First-principles data

Crystal; Space group; Case; Theory; Remark; Result; measured
Sr3ZnPtO6; R-3c; -; GGA-PBEsol; doubtful: it includes the strain energy of another functional's geometry; E_f -2.1 eV atom⁻¹; -
MoN; I4/mmm; -; PET-OMAD-S (machine-learned potential); doubtful: it includes the strain energy of another functional's geometry; ΔE relative to the NiAs-type structure 273.9 meV/atom; -
cubic perovskite SrFeO3; Pm-3m; -; GGA-PBE; doubtful: it includes the strain energy of another functional's geometry; E_f -2.0 eV atom⁻¹; -
NbW2; I4/mmm; -; GGA-PBE; -; "mass density 15.26 g/cm³; average nearest-neighbour interatomic distance 2.771 Å; lattice parameter a 3.217 Å; lattice constant c 9.689 Å; average distance from the Nb site to its 14 nearest neighbors 2.980 Å"; -
Ba2SnGeSe4; -; freestanding sheet, on the lattice of Ba2SnGeS4; HSE06@PBE; doubtful; CBM depth below vacuum 2.5 eV; -
As2P5Br3; Cm; -; PBE+D3(BJ); -; "mass density 4.077 g/cm³; average nearest-neighbour interatomic distance 2.436 Å; lattice parameter a 11.18 Å; unit cell dimension b 3.473 Å; lattice constant c 11.72 Å; lattice angle β of the conventional cell 102.8 degrees"; -
MgZnSe2; Imma; -; GGA-PBEsol; -; calculated bandgap 0.0 eV; -
Ta4B3; R3m; -; PET-OMAD-S (machine-learned potential); -; "Voigt–Reuss–Hill shear modulus 72.13 GPa; polycrystalline Young's modulus (Hill) 195.1 GPa; elastic tensor component C11 369.9 GPa; elastic tensor component C12 132.8 GPa; elastic tensor component C13 155.3 GPa; elastic tensor component C33 355.3 GPa"; -
Li6Mg5Al; P3m1; -; PET-MAD-S 1.6 (machine-learned potential); -; E_f -0.1 eV atom⁻¹; -
LiNa7O4; C2/m; -; GGA-PBEsol; without LO-TO splitting; highest-frequency Γ mode without LO–TO splitting 793 cm⁻¹; -
rutile TaO2; P42/mnm; -; GGA-PBE; -; "mass density 9.849 g/cm³; average nearest-neighbour interatomic distance 2.022 Å; lattice parameter a 4.997 Å; lattice constant c 2.875 Å; average distance from the Ta site to its 6 nearest neighbors 2.065 Å"; density = 10 g/cm³ (tetragonal, 298 K), a = 4.709, c = 3.065 Å (tetragonal)
GeSi3O8; P2/m; -2.4% uniaxial strain along [100]; GGA-PBEsol; -; "direction-averaged hole mass m_h (harmonic mean) 1.270 mₑ; strain energy 4.467 meV/atom; uniaxial tensile stress (negative in compression) -6.846 GPa"; -